1. Cl diffusion along the coincidence interface of Mo(110) with Si-terminated 3C-SiC(111), matched at 6:5 surface cells, rotated by 19.5°, SiC strained by 2.3% and 0.2%: RPBE (remark: the same calculation in r2SCAN missed its lab check; an idealized interface; may depend on the cell's width) energy barrier for migration along [1-12] of the pair formed by Cl on a Mo site and a Mo vacancy 2.97 eV